DFT results

| Crystal | Space group | System | Theory | Remark | Result |
|---|---|---|---|---|---|
| BiSnAu2 | P-6m2 | P-6m2 ordering, 50% unlike pairs | HSE06 hybrid DFT | doubtful: it includes the strain energy of another functional's geometry | enthalpy of formation -0.07 eV/atom |
| Mg4HgPbSe4Te2 | Cm | +3% biaxial strain in the (010) plane | r2SCAN meta-GGA | - | V/N 31.4 A^3/atom |
| Ga5AlP2Sb4 | C2 | -1.6% biaxial strain in the (001) plane | r2SCAN meta-GGA | - | V/N 25.2 A^3/atom |
| MnFeCoNi5 | Amm2 | - | DFT (PBEsol) | - | V/N 10.7 A^3/atom |